Calculations on the Cu(i)-C(O) complex in sapphire (alumina) (charge +1, spin 1, about C1 symmetry, nucleus: Cu with 1 C at 1.89 Å, 5 O at 1.98 to 2.11 Å and 2 Al at 2.21 to 2.27 Å, part of the defect, 1.89 Å from the atom with the most spin) with DD-PBE0 on HSE06 geometries (remark: transition-metal guests' couplings missed their lab check; the orbital term is left out, and may be large) yield a ⁶³Cu anisotropic hyperfine constant b (A∥ = a + 2b) of 119 MHz.